Crystal  Symmetry  Case  Method  Remark  Result
ilmenite-type LiNbO3  R-3  Se substituting for Li, 1 in 8  PBEsol+SOC  -  M_tot per cell 0.987 μ_B; maximum local spin moment 0.353 μ_B; largest magnitude of the atomic orbital moment μL 0.274 μ_B
Na2Ga2O2SSe  Pm  point defect Pb_Na (4-fold site), 1 out of 8  WC  -  M_tot per cell 1 μ_B; maximum local spin moment 0.562 μ_B
KTlPb2Br6  R3  point defect Te_Br (site 1 of 2), 1 out of 18  GGA-PBEsol  -  M_tot per cell 1 μ_B; maximum local spin moment 0.376 μ_B
ScNiAlO4  Imma  neutral O vacancy (2-fold site), 28-atom cell  r²SCAN  not the ground state  M_tot per cell 8 μ_B; maximum local spin moment 1.667 μ_B
Cs2LiAlCl6  Fm-3m  Cd substituting for Al, 1 in 4  DFT-LDA  doubtful: the moment doesn't fit the electron count, so bands are partly filled on this k-mesh  M_tot per cell 0.762 μ_B; maximum local spin moment 0.039 μ_B
Tl6SI4  P4/mnc  point defect Cd_Tl (site 1 of 2), 1 out of 24  r²SCAN  -  M_tot per cell 1 μ_B; maximum local spin moment 0.245 μ_B
WMo3S8  P-6m2  point defect V_Mo (q = 0) (site 2 of 2), 48-atom simulation cell  r2SCAN+D3(BJ)  doubtful  M_tot per cell 1.987 μ_B
VTe2H  R3m  point defect v_H (q = 0), 28-atom simulation cell  PBEsol+SOC  -  M_tot per cell 0.996 μ_B; maximum local spin moment 0.309 μ_B; largest magnitude of the atomic orbital moment μL 0.014 μ_B
Sr2GeO4  P2_1/c  point defect In_Sr (8-fold site), 1 out of 8  GGA-PBEsol  doubtful  M_tot per cell 0.321 μ_B; maximum local spin moment 0.076 μ_B
CuB2SnO6  P-1  point defect V_O (q = 0) (site 2 of 3), 30-atom simulation cell  r2SCAN+rVV10  -  M_tot per cell 1 μ_B; maximum local spin moment 0.503 μ_B
ilmenite-type ZnSnO3  -  point defect Cd_Sn, 7.14% Cd doping  r²SCAN  -  M_tot per cell 2 μ_B; maximum local spin moment 0.246 μ_B
R-Nb2O5  C2/m  point defect Si_O (next to 2 Nb), 1 out of 30  r2SCAN+D3(BJ)  -  M_tot per cell 0.000 μ_B; maximum local spin moment 0.000 μ_B